Simulation summary

Within LDA, Mn₆PtNiN₂ in No. 123 is found to have a theoretical density of 10.34 g/cm3, a ⟨d$_{NN}$⟩ of 1.976 angstrom, a lattice parameter a of 3.664 angstrom, a c-axis lattice parameter of 7.317 angstrom and an average distance from the Pt site to its 12 nearest neighbors of 2.612 angstrom.

Within PBEsol, In2AlN2Sb in Imm2 is found to have a theoretical density of 5.976 g/cm3, a ⟨d$_{NN}$⟩ of 2.161 angstrom, a lattice parameter a of 3.347 angstrom, a lattice constant b of 3.951 angstrom, a c-axis lattice parameter of 17.08 angstrom and an average distance from the N site to its 4 nearest neighbors of 2.138 angstrom.

Within PBE, Ga3BSb4 in R3m is found to have a theoretical density of 5.433 g/cm3, a ⟨d$_{NN}$⟩ of 2.536 angstrom, a lattice parameter a of 4.232 angstrom, a c-axis lattice parameter of 41.79 angstrom and an average distance from the Sb site to the atoms in its nearest-neighbour shell of 2.594 angstrom.

Within PBEsol, NbW$_{2}$ in No. 69 is found to have a theoretical density of 15.74 g/cm3, a ⟨d$_{NN}$⟩ of 2.724 angstrom, a lattice parameter a of 3.181 angstrom, a lattice constant b of 4.508 angstrom, a c-axis lattice parameter of 13.55 angstrom and an average distance from the Nb site to its 8 nearest neighbors of 2.775 angstrom.